DFT results

Calculations on RbLiCdSe2 (I-4m2, tetragonal) (with the lattice vectors of RbLiCdS2) with PBEsol yield a calculated band gap of 1.59 eV.